| Crystal | Space group | Case | Functional | Remark | Result |
|---|---|---|---|---|---|
| Ge9Si2C | P3m1, #156 | - | PBEsol | - | density of states within about 0.4 eV of the Fermi level 0.111 states/eV per atom |
| V3Fe2 | P4/mmm, #123 | (101) surface plane, 11.2 Å thick | PBEsol | doubtful | density of states within about 0.2 eV of the Fermi level 1.171 states/eV per atom; largest spin moment on one atom 0.867 μB |
| CrCoNiPt | Pmmm | - | PBEsol | doubtful | density of states within about 0.4 eV of the Fermi level 1.198 states/eV per atom; spin polarisation near the Fermi level 74.23 %; shear modulus (Hill average) 134.9 GPa; Young's modulus (Hill average) 337.8 GPa; largest spin moment on one atom 2.262 μB; energy of mixing from CrCoPt2 and CrCoNi2 in the P4/mmm structure -5.977 meV/atom |
| La2ScPd4Si3 | P-4m2, #115 | neutral point defect V_La, 30-atom cell, chemical potentials of the pure elements | r2SCAN | - | formation energy 3.8 eV |